Q: What does r2SCAN give for Be substituting for Zr in amorphous Zr41Si11N48 (site-averaged) (remark: not checked against measurements; a learned potential made the glass; only 1 site gave a value; sites were chosen for an easy hop of the host's atom)?
A: The E_bind to an adjacent Zr vacancy (> 0 for attraction) is -0.66 eV and the difference in vacancy-mediated diffusion activation energy from Zr self-diffusion, taken as barrier difference less vacancy binding energy is -0.28 eV.